{"formula": "Ca₂Pt₂Cd", "sg": "Immm", "case": "monocrystalline with (111) top facet, current flow along [1-10], zero surface specularity", "xc": "r²SCAN + a Boltzmann size-effect model", "remark": "not checked against measurements; its bulk resistivity comes from a calculation that missed its lab check", "square-wire resistivity at 295 K (5 nm wide) [μΩ cm]": 35.4, "square-wire resistivity at 295 K (10 nm wide) [μΩ cm]": 22.7, "square-wire resistivity at 295 K (20 nm wide) [μΩ cm]": 16.1}